Calculated properties

When AgIn [P6/mmm] is calculated with r2SCAN, the density of states within about 0.2 eV of the Fermi level is 0.356 states/eV per atom.
We ran r2SCAN-L on Hf3Mn2Pd [P4/mmm, tetragonal] and found that its density of states within about 0.2 eV of the Fermi level is 0.470 states/eV per atom.
When La6In2Sb [P-62m, hexagonal] is calculated with PBEsol, the density of states within about 0.2 eV of the Fermi level is 1.230 states/eV per atom, the shear modulus (Hill average) is 10.31 GPa, the Young's modulus (Hill average) is 28.72 GPa, the elastic constant C11 is 67.90 GPa, the elastic constant C12 is 38.07 GPa and the elastic constant C13 is 42.35 GPa.
When the (100) surface of Sr3Mg2Zn7 [C2/m, monoclinic] (thickness t = 14.0 Å) is calculated with HSEsol, the density of states within about 0.2 eV of the Fermi level is 0.496 states/eV per atom.